{"formula": "BaFeF4", "sg": "Cmc2_1", "expt.": "density = 4.74 g/cm³", "xc": "HSEsol", "calculated minimum direct band gap [eV]": 3.80, "calculated density [g/cm^3]": 5.02, "energy above the convex hull of competing phases [meV atom⁻¹]": -3}
{"formula": "KNbO2(SeO4)·H2O", "sg": "P2_1/c", "xc": "HSE", "calculated minimum direct band gap [eV]": 5.09, "calculated density [g/cm^3]": 3.28, "energy above the convex hull of competing phases [meV atom⁻¹]": 57}